{"formula": "reaction PhEt* → cyclo[C(CHCH3)CHCHCHCHCH]* + H* on Ru(10-11)", "case": "PhEt: ethylbenzene", "xc": "optB88-vdW//rev-vdW-DF2", "remark": "not checked against measurements", "reaction energy at infinite separation of the adsorbed species [eV]": -0.63}
{"formula": "H-transfer step from adsorbed BH3 to the Mo(110) surface, BH3* → BH2* + H*", "xc": "r2SCAN+rVV10//rev-vdW-DF2", "remark": "not checked against measurements", "reaction energy at infinite separation of the adsorbed species [eV]": -0.29}